Calculations on Sr2CN2Cl2 in P-3m1, #164 with DFT (PBEsol) (remark: doubtful) yield a hole conductivity effective mass (directional harmonic mean) of 2.713 mₑ.

With DFT-LDA, we obtain for Zn4MgSeTe4 in R3m, #160 a hole conductivity effective mass (directional harmonic mean) of 0.207 mₑ.

With r2SCAN meta-GGA, we obtain for Cd5SeTe4 in I-4, #82 a hole conductivity effective mass (directional harmonic mean) of 0.211 mₑ.

With DFT (PBEsol), we obtain for CsH5P2O8 in P-1, #2 (remark: doubtful) a hole conductivity effective mass (directional harmonic mean) of 8.418 mₑ.

With HSE06 hybrid DFT, we obtain for LiLa2FeO6 (lithium lanthanum iron oxide) in R-3, #148 (-3% biaxial strain in the (11-20) plane) (remark: not the ground state) a hole conductivity effective mass (directional harmonic mean) of 1.244 mₑ, a largest on-site spin moment of 2.660 μB, a strain energy per atom of 17.86 meV atom⁻¹ and an average in-plane stress (tensile positive) of -9.069 GPa.

With r2SCAN meta-GGA, we obtain for Ca2CrVO6 (calcium chromium vanadium oxide) in C2/m, #12 (on the lattice of Ca2CrTaO6) (remark: doubtful) a hole conductivity effective mass (directional harmonic mean) of 2.922 mₑ.

With r2SCAN meta-GGA, we obtain for Cu2GeS2Te in Imm2 a hole conductivity effective mass (directional harmonic mean) of 0.239 mₑ, a Hill shear modulus of 32.48 GPa, a modulus of elasticity (Hill average) of 84.49 GPa, a polycrystalline Poisson's ratio ν (Hill average) of 0.301 and a longitudinal wave velocity of the polycrystalline aggregate of 4.683 km/s.

With r2SCAN meta-GGA, we obtain for Ruddlesden–Popper Ti2Sr3O7 in I4/mmm, #139 (-1.5% biaxial strain in the (110) plane) a hole conductivity effective mass (directional harmonic mean) of 1.399 mₑ, a strain energy per atom of 6.331 meV atom⁻¹ and an average in-plane stress (tensile positive) of -5.117 GPa.

Calculations on Na2SeS in P63mc, #186 with r2SCAN meta-GGA yield a hole conductivity effective mass (directional harmonic mean) of 0.831 mₑ.

Calculations on Li2ThBi2 intermetallic in P-3m1, #164 (at 1 GPa) with TM yield a hole conductivity effective mass (directional harmonic mean) of 0.268 mₑ.

With r2SCAN+D3(BJ), we obtain for C6H4F8N2O6 in P-1, #2 (+1.6% biaxial strain in the (100) plane) (remark: doubtful) a hole conductivity effective mass (directional harmonic mean) of 7.257 mₑ.

With SCAN+rVV10, we obtain for InSH in Pm, #6 (+1% uniaxial strain along [001]) a hole conductivity effective mass (directional harmonic mean) of 2.495 mₑ.

Calculations on Ba6Au3Sb2As in C2/m (C2/m order) with r2SCAN meta-GGA (remark: doubtful) yield a hole conductivity effective mass (directional harmonic mean) of 0.224 mₑ.

With SCAN+rVV10, we obtain for LiHfIrSi in F-43m a hole conductivity effective mass (directional harmonic mean) of 0.621 mₑ.

With DFT-LDA, we obtain for NaCdI3 (sodium cadmium iodide) in R-3, #148 (remark: doubtful) a hole conductivity effective mass (directional harmonic mean) of 0.878 mₑ.

Calculations on CaZrSeO6 in P312 with GLLB-SC yield a hole conductivity effective mass (directional harmonic mean) of 5.994 mₑ.

Calculations on C12H12S4 in P21/c, #14 (at 4 GPa) with DFT-LDA yield a hole conductivity effective mass (directional harmonic mean) of 0.562 mₑ.

Calculations on C13H10N4S5 in C2 with HSE06+D3(BJ) (remark: doubtful) yield a hole conductivity effective mass (directional harmonic mean) of 3.563 mₑ.

With SG4, we obtain for NaMg2AlSe4 (sodium magnesium aluminum selenide) in I-42m, #121 a hole conductivity effective mass (directional harmonic mean) of 0.517 mₑ, a Hill shear modulus of 10.11 GPa, a modulus of elasticity (Hill average) of 27.64 GPa, an elastic stiffness coefficient c11 of 68.92 GPa and an elastic stiffness coefficient c12 of 34.71 GPa.

Calculations on Na4AuI5 (sodium gold iodide) in R-3m, #166 with mBJ yield a hole conductivity effective mass (directional harmonic mean) of 1.283 mₑ.

Calculations on SiGeS4 in C2, #5 with r2SCAN meta-GGA (remark: doubtful: two programs disagree under PBEsol) yield a hole conductivity effective mass (directional harmonic mean) of 1.243 mₑ.

With r2SCAN meta-GGA, we obtain for InO (indium oxide) in Immm, #71 a hole conductivity effective mass (directional harmonic mean) of 0.223 mₑ, a Hill shear modulus of 26.45 GPa, a modulus of elasticity (Hill average) of 72.68 GPa, a polycrystalline Poisson's ratio ν (Hill average) of 0.374 and a longitudinal wave velocity of the polycrystalline aggregate of 4.707 km/s.

With SOGGA, we obtain for CSe2 in P42/mnm, #136 (remark: doubtful) a hole conductivity effective mass (directional harmonic mean) of 0.967 mₑ.

Calculations on Zn4P6N12S in I-43m, #217 with DFT (PBEsol) (remark: doubtful) yield a hole conductivity effective mass (directional harmonic mean) of 1.962 mₑ.

Calculations on Na2Cs3Cl3IBr in I-4m2, #119 (on the lattice of Cs3Ag2Cl3IBr) with DFT (PBEsol) yield a hole conductivity effective mass (directional harmonic mean) of 0.828 mₑ.

With WC, we obtain for KAuCl4 in P21/c (+1.6% uniaxial strain along [010]) (remark: doubtful) a hole conductivity effective mass (directional harmonic mean) of 3.019 mₑ.

With rev-vdW-DF2, we obtain for In4TeSeS2 in P1, #1 a hole conductivity effective mass (directional harmonic mean) of 0.155 mₑ and an E_rel (reference: Cm ordering, 50% unlike pairs) of -1.467 meV atom⁻¹.

With r2SCAN+rVV10, we obtain for W3Se2Te4 in P3m1, #156 (-1.6% uniaxial strain along [1-100]) a hole conductivity effective mass (directional harmonic mean) of 0.651 mₑ, a strain energy per atom of 3.039 meV atom⁻¹ and an axial stress under uniaxial loading (tensile positive) of -2.476 GPa.

Calculations on Cd3HgS4 (cadmium mercury sulfide) in Amm2, #38 with AM05 yield a hole conductivity effective mass (directional harmonic mean) of 0.223 mₑ.

With r2SCAN meta-GGA, we obtain for orthorhombic GeSe (-1.5% uniaxial strain along [010]) a hole conductivity effective mass (directional harmonic mean) of 0.901 mₑ.

Calculations on HfLuNO2 in Imma, #74 with vdW-DF-C09 yield a hole conductivity effective mass (directional harmonic mean) of 0.337 mₑ.

Calculations on C7H6N4O in P-1, #2 with DFT-LDA yield a hole conductivity effective mass (directional harmonic mean) of 4.463 mₑ.